[r²SCAN with HSE06 band edges] tetragonal PbTiO3 (P4mm), P on O's site, on the 2c site with 2 Ti neighbours at a mean 1.97 Å (remark: this method missed its lab check on levels): zero phonon line (electron capture at charge 0) = 1.65 eV, relaxation energy (electron capture at charge 0) = 0.54 eV, mean phonon energy (electron capture at charge 0) = 52 meV, lower bound on the Huang Rhys factor (electron capture at charge 0) = 10.4, classical barrier to nonradiative capture (electron capture at charge 0) = 0.56 eV, emission width at 300 K (electron capture at charge 0) = 0.45 eV
[DFT (r2SCAN)] α-quartz SiO2, H interstitial defect paired with an Al dopant on a Si site, lowest formation energy configuration for each q (remark: not checked against measurements): lowest principal value of the elastic dipole (positive if it expands the crystal) (charge 0) = 1.0 eV, middle principal value of the elastic dipole (positive if it expands the crystal) (charge 0) = 2.1 eV, highest principal value of the elastic dipole (positive if it expands the crystal) (charge 0) = 4.4 eV
[LAK on r²SCAN geometries] amorphous oxide with a metal composition of In:Ga:Zn = 2:1:2, O atom (bonded to 1 Ga and 2 Zn at 1.80 to 1.95 Å), defect-free, melt-quenched sample 6 (remark: such values missed their lab check; a learned potential made the glass; the sign means little, as η is near 1): quadrupole coupling C_Q of ¹⁷O = -3.43 MHz
[r²SCAN+rVV10] metal–ferroelectric–metal stack (P4mm PbZr0.5Ti0.5O3 (001) film, IrAl (001) electrodes with Ir termination, short-circuited), 16 cation planes thick, ending in (Zr,Ti)O2 below and PbO above, ordered alloy, CsCl-type IrAl strained to fit the film, abrupt single-domain model, polarized away from the top interface, planes counted from the interface that the polarization points away from (remark: not checked against measurements; the electrode is strained by up to 5.7%): out-of-plane polar cation-anion offset in cation plane 1 = 0.44 Å, out-of-plane polar cation-anion offset in cation plane 2 = 0.26 Å, out-of-plane polar cation-anion offset in cation plane 3 = 0.39 Å, out-of-plane polar cation-anion offset in cation plane 4 = 0.30 Å, out-of-plane polar cation-anion offset in cation plane 5 = 0.40 Å, out-of-plane polar cation-anion offset in cation plane 6 = 0.30 Å
[r²SCAN+rVV10//rev-vdW-DF2] CH3 adsorbed on Rh(211) precovered with 1.7 acac per nm², 1.78 nm² cell, acac: acetylacetonate (remark: the same calculation in rev-vdW-DF2 missed its lab check on clean surfaces; the slab's lower magnetic state isn't used): adsorption energy (negative if bound) = -2.39 eV
[RPBE//rev-vdW-DF2] SiH3SiH2 adspecies on the Si termination of Mo5Si3(110) (remark: the same calculation in rev-vdW-DF2 missed its lab check): formation energy (against SiH4(g) and H2(g)) = -0.48 eV
[optB86b-vdW] antiparallel bilayer of GaSe-type AlSe sliding from AbbA BaaB to AbbA CbbC stacking, stacking listed bottom to top, anions in uppercase (remark: not checked against measurements; sensitive to the choice of valence shells): interlayer binding energy (in AbbA CbbC stacking) = 18.78 meV/Å², sliding barrier (out of AbbA CbbC stacking) = 12.74 meV per unit cell, sliding barrier per area (out of AbbA CbbC stacking) = 1.046 meV/Å², sliding barrier (out of AbbA BaaB stacking) = 12.67 meV per unit cell, peak interlayer shear stress (out of AbbA CbbC stacking) = 249 MPa
[hybrid DFT (HSE06)] wurtzite GaN (P63mc), Mg on Ga's site next to a vacancy of Ga, net spin 1 μB at charge +1 and 0 μB at charge 0 (remark: other motions may carry the capture; the carrier moves to other atoms on the way, and a lower barrier may exist; such barriers missed their lab check, and real ones can be far lower): Marcus capture barrier (hole capture at charge 0) = 0.09 eV
[optB86b-vdW on r²SCAN geometries] Mo2C (Pbcn), Mn diffusing by the vacancy mechanism, on the Mo site, paired with a V_Mo, axes a < c < b: magnetic moment of Mn (in the lowest state) = 2.25 μB
[HISS] Hf on Si's site near the interface of monoclinic HfO2(001) on amorphous SiO2, layer: amorphous SiO2, distance from interface 2: 1.6 Å, bonded atoms: 4 O (remark: one site in one model; shallow levels aren't counted; includes a wider rearrangement of the stack; its depth differs with its charge): stable charge with the Fermi level at the VBM of monoclinic HfO2 = 1 e, stable charge with the Fermi level at the CBM of monoclinic HfO2 = -1 e
[optB88-vdW on rev-vdW-DF2 geometries] Al2O3(0001) (α phase, clean surface), ordered monolayer of the carboxylic acid C12H25NO2 (R-COOH → RCOO* + H*, R = 11-aminoundecyl, H* on a surface anion), surface density 3.41 molecules per nm², 2 in each cell (remark: not checked against measurements): reaction energy per molecule (from the uncoated surface and the gas, negative if favourable) = -3.77 eV
[r²SCAN+rVV10] a shorted capacitor of polar (Pca21) ZrO2 (001) between Hf(0001) electrodes, 8 cation planes thick, hcp Hf strained to fit the film, abrupt single-domain model, polarization counted from cubic fluorite (remark: not checked against measurements): out-of-plane zero-field polarization of the structure in the film's middle (counted from cubic fluorite) = 52.8 μC/cm², electric displacement field in the film's middle = 52.4 μC/cm², out-of-plane strain in the film's middle (relative to the bulk at the same in-plane lattice) = 0.2 %, mean out-of-plane polar cation-anion offset in the bulk = 0.29 Å
[HSE06 ΔSCF on r²SCAN+rVV10 geometries] Si(100)-(2×1):F with F–Si–Si–F dimers, F atom (bonded to Si of the surface; one of 2 alike) of reacted SF6 (split into F4S (with no bond to the surface) and 2 × F (on Si)), 0.85 nm⁻² coverage (remark: its lab check passed, but had no case like this; other products may be lower): core-level F 1s binding energy (from the vacuum level of the adsorbate-free surface, calibrated to one measured line) = 692.18 eV
[detailed balance with unit sticking on r²SCAN+rVV10//rev-vdW-DF2] CF3CHO adsorbed on Ir(100) (remark: the same calculation in rev-vdW-DF2 missed its lab check on binding energies): log10 of the desorption rate constant in s⁻¹ (200 °C) = -1.1, log10 of the desorption rate constant in s⁻¹ (300 °C) = 2.3, log10 of the desorption rate constant in s⁻¹ (400 °C) = 4.7
[DFT (r2SCAN)] wurtzite BeO, migration of the Na_Be–V_Be pair, path: the lowest for long-range travel within one plane, charge -3 (remark: the pair may not be bound; not checked against measurements): migration barrier = 1.91 eV, migration volume (positive if pressure raises the barrier) = 2.1 Å³, slope of the migration barrier with tensile biaxial strain in the (001) plane = -99 meV/%, slope of the migration barrier with tensile strain under uniaxial stress along [100] (minimum over orientations) = -85 meV/%, slope of the migration barrier with tensile strain under uniaxial stress along [100] (maximum over orientations) = 2 meV/%
[DFT (r2SCAN)] amorphous In-Ga oxide (In:Ga = 1:1), In atom (neighbours O at 2.05, 2.08, 2.16, 2.26 and 2.35 Å; nearest metal In at 3.18 Å; 2.38 Å from the defect) at an O vacancy (charge +2; the missing O was bonded to 2 In and 1 Ga; nearest metals In at 2.3 Å, In at 2.4 Å, Ga at 3.3 Å, In at 3.4 Å and In at 3.6 Å) (remark: not checked against measurements; a learned potential made the glass; without the cell's charged background, about 0.2 eV higher per unit of positive charge; with the core hole its sign may differ): initial-state In 1s binding-energy shift (relative to its element's mean in the defect-free film) = 0.75 eV, initial-state In 1s binding-energy shift (relative to the same atom without the defect) = 0.59 eV
[DFT (r2SCAN)] non-crystalline Ga-Zn oxide of metal composition Ga:Zn = 1:5, Zn atom (bonded to 4 O; 3.79 Å from the defect) at an O vacancy (charge +2; the missing O was bonded to 4 Zn; nearest metals Zn at 2.1 Å, Zn at 2.4 Å, Zn at 2.5 Å, Zn at 2.5 Å and Zn at 3.0 Å) (remark: such values missed their lab check; a learned potential made the glass): quadrupole coupling C_Q of ⁶⁷Zn = -30.1 MHz, field-gradient asymmetry η = 0.43
[DD-r²SCAN] bixbyite In2O3 (Ia-3), Ti on In's site next to a vacancy of In, on the In site with 6 O neighbours at a mean 2.18 Å and the In site with 6 O neighbours at a mean 2.19 Å, net spin 2 μB at charge +2 and 1 μB at charge +1 (remark: the same atoms are lower as another defect): mass-weighted displacement ΔQ between the charge states (+2/+1) = 2.99 amu^½ Å, largest displacement of an atom between the charge states (+2/+1) = 0.17 Å
[RPBE//rev-vdW-DF2] W(CH3)6 on Si-terminated tetragonal WSi2(112) with 7.2 preadsorbed H atoms per nm², in-plane cell area 1.24 nm² (remark: the same calculation in rev-vdW-DF2 missed its lab check on clean surfaces): adsorption energy (negative if bound) = 0.64 eV, change in adsorption energy from the clean surface (positive if weaker) = 0.27 eV
[DD-PBE0 on HSE06 geometries] MgO (Fm-3m), B on Mg's site next to F on O's site, charge -1, spin 1/2, about Cs symmetry, nucleus: O with 5 Mg at 1.98 to 2.06 Å, 3.24 Å from the atom with the most spin: isotropic ¹⁷O hyperfine coupling a = -8.59 MHz, axial ¹⁷O hyperfine coupling b (A∥ = a + 2b) = -1.36 MHz, quadrupole coupling eQVzz/h of ¹⁷O = 1.53 MHz, net spin on the atom (in its Voronoi cell) = 0.013 electrons
[hybrid DFT (HSE06)] o-HfO2 (Pca2_1), Ta dopant on a Hf site paired with a Sc dopant on a Hf site, charge +1, spin 1/2, about C1 symmetry, nucleus: Ta with 7 O at 1.89 to 2.21 Å, part of the defect, 3.48 Å from the atom with the most spin (remark: transition-metal guests' couplings missed their lab check; the PAW potential made test molecules' isotropic parts too large; the electron may be partly the host's own; the isotropic part lacks core polarization; in a test radical the isotropic part was over 25% off the all-electron value): isotropic ¹⁸¹Ta hyperfine coupling a = -0.94 MHz
[r²SCAN ΔSCF on r²SCAN+rVV10 geometries] hydroxylated monoclinic ZrO2(001), with 7.5 bridging OH per nm², surface Zr atom (bonded to 6 O, and to O of the adsorbate; 1.1 Å below the adsorbate-free surface's top heavy atom) beside reacted acetylacetone (enol) (split into C5H7O2 (on Zr) and H (on O)), coverage 0.93 per nm² (remark: its lab check passed, but had no case like this; other products may be lower; less sure for a transition metal in a compound): core-level Zr 3d5/2 binding-energy shift (relative to the substrate's own line) = 0.31 eV, initial-state part of the Zr 3d5/2 shift (relative to the substrate's own line) = 0.20 eV, final-state (screening) part of the Zr 3d5/2 shift (relative to the substrate's own line) = 0.11 eV
[DD-r²SCAN] 4H-SiC, Sc dopant on a Si site paired with a B dopant on a Si site, lowest formation energy configuration for each q (remark: not checked against measurements): lowest principal value of the elastic dipole (positive if it expands the crystal) (charge -1, Fermi level at the valence band top) = 0.8 eV, middle principal value of the elastic dipole (positive if it expands the crystal) (charge -1, Fermi level at the valence band top) = 5.0 eV, highest principal value of the elastic dipole (positive if it expands the crystal) (charge -1, Fermi level at the valence band top) = 5.8 eV
[RPBE] interstitial B at the coincidence interface of Pnma NiSi(010) with Ta-terminated WC-type TaN(0001), solute coverage 1 atom per 1.42 nm², 5:19 coincidence cell, 7.4° rotation, TaN strained 3.5% and -3% (remark: the same calculation in r2SCAN missed its lab check; an idealized interface, with no sites tried inside the TaN; the conductor would break within itself first): Rice-Wang change in the work of separation per solute atom (negative if embrittling) (solute on the TaN fracture surface) = -0.04 eV
[HISS] AlN, Al self-interstitial, net magnetization 1 μB (q = 0), 0 μB (q = -1), metastable geometry for q = 0 (remark: this method missed its lab check): transition level above valence band (0/-1) = 5.62 eV, transition level below conduction band (0/-1) = 0.99 eV
[HSE06 on r²SCAN geometries] non-crystalline In-Zn oxide of metal composition In:Zn = 1:1, In atom (bonded to 5 O; to 6 O without the defect; 2.88 Å from the defect) at an O vacancy (charge 0; the missing O was bonded to 3 In and 1 Zn; nearest metals Zn at 1.6 Å, In at 2.0 Å, In at 2.0 Å, In at 2.9 Å and In at 3.1 Å) (remark: such values missed their lab check, which had only other elements; a learned potential made the glass): quadrupole coupling C_Q of ¹¹⁵In = 146 MHz
[r²SCAN+rVV10//rev-vdW-DF2] Al(CH3)Cl2(ads) on RuAl(110) with Al/Ru termination (remark: the same calculation in rev-vdW-DF2 missed its lab check; the slab's lower magnetic state isn't used): adsorption energy (negative if bound) = -2.42 eV, formation energy (against Al(s), CH4(g), HCl(g) and H2(g)) = -3.97 eV
[PBEsol with spin–orbit coupling + Landauer transport] F at the [1-10]-tilt Σ3 (112) coherent twin boundary in body-centered cubic W, substitutional at W site, 1.36 solute atoms/nm² (remark: the same calculation in r2SCAN missed its lab check on pure metals' clean boundaries; may not be converged): specific resistance added to the clean boundary's = 0.22 fΩ m², specific resistance = 1.41 fΩ m², mean electron reflection probability = 52.4 %, Landauer conductance per area = 0.3719 ×10¹⁵ S/m²
[DFT-PBEsol] substitutional P on Ir sites at the IrAl(110)/O-terminated α-quartz SiO2(0001) coincidence interface, solute coverage 1 atom per 1.27 nm², 10:6 coincidence cell, 0° rotation, SiO2 strained 1.4% and -0.6% (remark: the same calculation in r2SCAN missed its lab check; an idealized interface, with no sites tried inside the SiO2; the partner has distorted; the fracture surfaces are metastable; a lower, rearranged form isn't counted; the conductor would break within itself first; the bare oxygen-rich face may have a lower form): Rice-Wang change in the work of separation per solute atom (negative if embrittling) (solute on the IrAl fracture surface) = -0.04 eV
[DFT (r2SCAN)] amorphous In-Zn oxide (In:Zn = 1:3), Zn atom (bonded to 4 O; 3.89 Å from the defect) at an O vacancy (charge 0; the missing O was bonded to 3 In and 1 Zn; nearest metals In at 1.8 Å, In at 2.0 Å, Zn at 2.5 Å, In at 2.7 Å and In at 3.5 Å) (remark: not checked against measurements; a learned potential made the glass; it may ionize in a larger cell; with the core hole its sign may differ): initial-state Zn 1s binding-energy shift (relative to its element's mean in the defect-free film) = 0.19 eV, initial-state Zn 1s binding-energy shift (relative to the same atom without the defect) = 0.31 eV
[optB88-vdW//rev-vdW-DF2] the reaction SiH2Cl2* → SiH2Cl* + Cl* on Si-terminated Mo3Si(110) precovered with 7.4 Br per nm², 1.35 nm² cell (remark: not checked against measurements): reaction energy (each species adsorbed separately) = 1.52 eV
[HSE06 on r²SCAN+rVV10 geometries] P21/c HfO2 with 18.8% of the cations replaced by Eu, charge-balanced by O vacancies at 4.69% site concentration, fully relaxed, single Hf26Eu6O61 SQS (remark: not checked against measurements; 4f levels left out): theoretical band gap (counting any defect levels) = 5.43 eV